First-principles data

| Formula | Symmetry | Theory | Result |
|---|---|---|---|
| NbMoSi3C5 | R3m | SevenNet-l3i5 (machine-learned potential) | elastic modulus C44 36.94 GPa; ν_H 0.347; longitudinal acoustic velocity (polycrystalline average) 7.826 km s⁻¹; shear sound speed (polycrystalline) 3.788 km s⁻¹; Debye temperature from elastic constants 558.8 K |
| rhombohedral SrGeBr6 | R-3m | DFT (PBEsol) | directionally averaged hole effective mass (harmonic mean) 2.127 m0; elastic modulus C11 7.05 GPa; elastic modulus C12 3.31 GPa; elastic modulus C13 8.58 GPa; elastic modulus C33 50.14 GPa |